DFT results

A slab cut parallel to the (110) plane of SnPd2Ti (approx. thickness 9 Å, Pt instead of the outermost Pd) was studied in DFT (PBEsol), where its nearest-neighbor distance averaged over all atoms equals 2.664 Å, its thickness excluding van der Waals radii equals 7.231 Å and its separation between a replacement atom and the closest atom in the rest of the thin film equals 2.607 Å.

Within HSE06 hybrid DFT, the (001) surface plane of Ga5AuTi6 (Immm) (5.9 Å slab) is found to have a calculated E_g of 0.00 eV.

Within DFT (PBEsol), a neutral copper-site vacancy (V(Cu)) in Cu2PtRh (P4/mmm) (32-atom simulation cell, with respect to the elemental phases) is found to have an E_f of 1.65 eV.

A slab cut parallel to the (100) plane of Ni3Ru4 (~8 Å thick ({221} of the parent cubic lattice), outermost Ru replaced by Fe) was studied in HISS, where its density of states within about 0.2 eV of the Fermi energy equals 0.392 states/eV per atom, its near-E_F spin polarization equals -12.73 % and its maximum local spin moment equals 3.339 Bohr magnetons.

Within HSE06+D3(BJ), a neutral iodine self-interstitial (I(i)) in ZrS2I2 (P-1) (supercell size: 30 atoms) is found to have a calculated largest spacing between adjacent energy levels near the Fermi level of 0.723 eV and a calculated energy gap between occupied and unoccupied states of 0.000 eV.

Within HSE06 hybrid DFT, the (10-10) surface plane of Al2GaScO6 (P-3m1) (8.2 Å slab) is found to have a calculated E_g of 4.07 eV.

A slab cut parallel to the (110) plane of Ga2IrSc (film thickness ~8 Å, plane indexed on the ordered lattice, Mg replacing the outermost Sc atoms) was studied in HSE06 hybrid DFT, where its density of states within about 0.2 eV of the Fermi energy equals 0.249 states/eV per atom.

The (11-20) surface of Co4PdNi (P3m1) (7.6 Å film) was studied in DFT (PBEsol), where its vacuum work function equals 4.59 eV.

Within N12, Sc2La2Ge2N (I4/mmm) is found to have a density of states within about 0.2 eV of the Fermi energy of 0.865 states/eV per atom.

PtLaSiGe (Amm2) was studied in HSE06 hybrid DFT, where its calculated E_g equals 0.00 eV.

Within MACE-MPA-0 (machine-learned potential), rhodium incorporated on the gallium sublattice (Rh(Ga)) in hexagonal GaYO3 (P63cm) (1 out of 6) is found to have a substitution energy of 4.20 eV.

Within PET-OMat-S (machine-learned potential), Ce2Ni2Al3Si5 (Cm) is found to have a V/N of 16.5 Å3/atom.